Computed values

Crystal & System & Functional & Remark & Result \\
\hline
α-cristobalite SiO₂(101) slab terminated by 2.4 Me3SiO and 2.4 OH groups per nm² of surface & surface C atom (bonded to 3 H, and to C of the adsorbate; 2.0 Å above the adsorbate-free surface's top heavy atom) beside reacted NiCp2 (turned into C11H13Ni (with CH3 from the slab, on Si)), at a coverage of 0.61/nm² & r2SCAN ΔSCF on r2SCAN+rVV10 geometries & its lab check passed, but had no case like this; one of several forms of this termination; other products may be lower & BE(C 1s) relative to E_vac of the surface prior to adsorption (single-line experimental calibration) 289.44 eV \\
aminated monoclinic HfO2(001), with 3.8 bridging NH2 and 3.8 bridging OH per nm² & C atom (in C7H5CoO2; bonded to O and Co, and to N of the surface) of reacted CoCp(CO)2 (turned into C7H7CoNO2 (with NH2 from the slab, on Hf)), coverage 0.95 per nm² & r2SCAN ΔSCF on r2SCAN+rVV10 geometries & its lab check passed, but had no case like this; the surface is metastable, as it has a lower form; other products may be lower; less sure, as electrons probably drifted into a level that the hole pulls down & BE(C 1s) relative to E_vac of the surface prior to adsorption (single-line experimental calibration) 291.52 eV \\
bare (110)-oriented tungsten surface & C atom (in C5H4; bonded to H and 2 C, and to W of the surface; one of 2 alike) of the adsorbed product of the step C5H5* → C5H4* + H* (earlier: Cp is adsorbed alone), at a coverage of 0.88/nm² & r2SCAN ΔSCF on r2SCAN+rVV10 geometries & its lab check passed, but had no case like this; the product may have lower forms & C 1s binding energy (referenced to the Fermi level, calibrated to one measured line) 284.73 eV \\
bare (1̄11) surface of monoclinic ZrO₂ & C atom (bonded to 3 H and N; one of 4 alike) of intact adsorbed Zr(NEtMe)4, at a coverage of 0.75/nm² & r2SCAN ΔSCF on r2SCAN+rVV10 geometries & its lab check passed, but had no case like this & BE(C 1s) relative to E_vac of the surface prior to adsorption (single-line experimental calibration) 290.11 eV \\
bare (0001)-oriented ruthenium surface & C atom (bonded to H and 2 C) of intact adsorbed HfCp2Me2, at a coverage of 0.99/nm² & RPBE ΔSCF on r2SCAN+rVV10 geometries & its lab check passed, but had no case like this; partly dissociated, with a bond stretched by over 18% & C 1s binding energy (referenced to the Fermi level, calibrated to one measured line) 284.14 eV \\
pristine CoSi₂(111) terminated by a complete Si–Co–Si triple layer & C atom (bonded to H and 2 C; one of 4 alike) of intact adsorbed ZrCp(NMe2)3, at a coverage of 0.91/nm² & RPBE ΔSCF on r2SCAN+rVV10 geometries & its lab check passed, but had no case like this; partly dissociated, with a bond stretched by over 18%; the hole is probably overscreened in this small cell; a charge-transfer final state, so the main line may lie higher & C 1s binding energy (referenced to the Fermi level, calibrated to one measured line) 283.87 eV \\
pristine β-Si₃N₄(0001) & C atom (in C5H5; bonded to H and 2 C, and to Si of the surface) of reacted MgCp2 (split into C5H5Mg (on N and Si) and C5H5 (on Si)), at a coverage of 0.67/nm² & PBEsol ΔSCF on r2SCAN+rVV10 geometries & its lab check passed, but had no case like this; the surface is metastable, as it has a lower form; other products may be lower & BE(C 1s) relative to E_vac of the surface prior to adsorption (single-line experimental calibration) 289.65 eV \\
bare (110) surface of rutile TiO₂ & C atom (in C5H7O2; bonded to O and 2 C; one of 2 alike) of reacted acetylacetone (enol) (split into C5H7O2 (on Ti) and H (on O)), at a coverage of 0.87/nm² & PBEsol ΔSCF on r2SCAN+rVV10 geometries & other products may be lower & BE(C 1s) relative to E_vac of the surface prior to adsorption (single-line experimental calibration) 292.79 eV \\
(111) surface of iridium with 25% of its fcc hollows occupied by oxygen in a 2×2 superstructure & C atom (bonded to H and C, and to O of the surface) of intact adsorbed C2H2, at a coverage of 0.98/nm² & RPBE ΔSCF on r2SCAN+rVV10 geometries & a bond of the surface opens & C 1s binding energy (referenced to the Fermi level, calibrated to one measured line) 284.99 eV \\
bare Cu(111) & C atom (bonded to 2 F, and to 2 Cu of the surface) of intact adsorbed CF2, coverage 1.14 per nm² & RPBE ΔSCF on r2SCAN+rVV10 geometries & its lab check passed, but had no case like this & C 1s binding energy (referenced to the Fermi level, calibrated to one measured line) 286.35 eV \\
bare (111)-oriented platinum surface & C atom (in C2H5Al; bonded to 3 H and C) of reacted AlEt3 (split into C2H5Al (on Pt) and 2 × C2H5 (on Pt)), at a coverage of 0.94/nm² & RPBE ΔSCF on r2SCAN+rVV10 geometries & its lab check passed, but had no case like this; other products may be lower; a charge-transfer final state, so the main line may lie higher & C 1s binding energy (referenced to the Fermi level, calibrated to one measured line) 284.43 eV \\
bare (010) surface of NiSi (space group Pnma, b < a and b < c) & C atom (bonded to 3 C and O) of intact adsorbed tBuOH, at a coverage of 0.89/nm² & PBEsol ΔSCF on r2SCAN+rVV10 geometries & its lab check passed, but had no case like this; the thin slab distorts; the surface is metastable, as it has a lower form & C 1s binding energy (referenced to the Fermi level, calibrated to one measured line) 287.35 eV \\